| compound | space group | functional | swelling with the Li, against the emptied crystal [%] | mean voltage for removing all the Li [V] | mean binding energy of the Li [eV] | theoretical band gap with all the Li removed [eV] | energy above rivals with all the Li removed [meV per atom] | specific energy as a cathode for Li [Wh/kg] |
|---|---|---|---|---|---|---|---|---|
| lithium cobalt phosphate (LiCoPO$_4$) | Cc, #9 | HSE06 | -11.7 | 4.35 | 4.35 | 3.06 | 35 | 725 |